Computed values

* BiSbS2I2 [Pmn21, orthorhombic]: SevenNet-0+D3(BJ) (machine-learned potential) G_H 9.04 GPa, isotropic Young's modulus in the Voigt–Reuss–Hill (VRH) scheme 23.90 GPa, VRH Poisson's ratio 0.322